DFT results

According to HSE06 on r2SCAN geometries, interstitial hydrogen at the 90° Shockley partial with an silicon core in CSi [F-43m, no. 216] (Burgers vector 1/6⟨112⟩, line along ⟨110⟩, glide plane (111), core structure: glide set, with the double-period reconstruction, one defect per 12.3 Å of line) (remark: the same calculation in r2SCAN missed its lab check in Si) has a defect–dislocation interaction energy, attraction counted as positive, Fermi energy 0.64 eV above the valence band edge of 1.37 eV and a defect–dislocation interaction energy, attraction counted as positive, Fermi energy 2.23 eV above the valence band edge of 0.75 eV.
At the HISS level, gallium vacancy near the heterointerface of pseudomorphic In0.5Ga0.5As grown on InP(001) (In0.5Ga0.5As side of interface 1, depth 5.2 Å, 4 As first neighbours) (remark: one site in one model; the defect moves or rebonds away from this site; not converged with the cell's size; the same calculation in HSE06 missed its lab check) shows a thermodynamic charge transition level ε(+3/+1) referenced to the In0.5Ga0.5As valence band maximum of 0.01 eV and a thermodynamic charge transition level ε(+1/-3) referenced to the In0.5Ga0.5As valence band maximum of 0.71 eV.